Computed values

| Formula | System | Functional | Remark | Core-level Ge 3d5/2 binding energy (from the vacuum level of the adsorbate-free surface, calibrated to one measured line) [eV] | Core-level Ge 3d5/2 binding-energy shift (relative to the substrate's own line) [eV] |
|---|---|---|---|---|---|
| H/Si0.5Ge0.5(100)-(2×1) with two H per dimer, one on each atom | surface Ge atom (bonded to H, Si and Ge, and to Al of the adsorbate; 0.2 Å above the adsorbate-free surface's top heavy atom) beside reacted AlMe3 (split into C2H6Al (on Ge) and CH3 (on Si)), 0.82 nm⁻² coverage | HSE06 ΔSCF on r2SCAN+rVV10 geometries | its lab check passed, but had no case like this; one random arrangement of the alloy; a 3p hole stands in for the 3d one; other products may be lower | 33.52 | -0.17 |